DFT results

Task: estimate the GW (G0W0 from r2SCAN) result for C₈H₄N₂Se₂ (space group P2₁/c, No. 14).
Answer: calculated smallest direct gap 4.867 eV

Task: estimate the r2SCAN meta-GGA result for lead zinc tungstate (Pb₂ZnWO₆) (space group I4/m, No. 87).
Answer: calculated smallest direct gap 3.051 eV

Task: estimate the DFT-LDA result for AgAl₃In₂Se₈ (space group P4̄, No. 81).
Answer: calculated smallest direct gap 0.832 eV

Q: What does vdW-DF3-opt1 give for CI₂Se₄ (space group Pna2₁, No. 33) (at 4 GPa)?
A: The calculated smallest direct gap is 1.218 eV.

Task: estimate the GW (G0W0 from r2SCAN) result for Li₈SnGeO₈ (space group Amm2, No. 38).
Answer: calculated smallest direct gap 6.071 eV

Task: estimate the HSE12s result for Ag₂AlGaO₄ (space group R3̄m, No. 166).
Answer: calculated smallest direct gap 4.238 eV, shear modulus (Hill average) 56.41 GPa, Young's modulus (Hill average) 152.4 GPa, elastic constant C11 291.9 GPa, elastic constant C12 95.67 GPa and elastic constant C13 73.49 GPa

Q: What does N12-SX give for Na₂InAlSe₄ (space group I4̄, No. 82)?
A: The calculated smallest direct gap is 3.092 eV and the hole mass (harmonic mean over directions) is 0.655 m_e.

Q: What does HSE06 hybrid DFT give for B3 beryllium sulfide (+2% biaxial strain in the (001) plane, other dimensions held)?
A: The calculated smallest direct gap is 6.662 eV, the hole mass (harmonic mean over directions) is 0.487 m_e, the energy relative to the unstrained cell is 7.815 meV/atom and the mean in-plane stress, positive in tension is 4.293 GPa.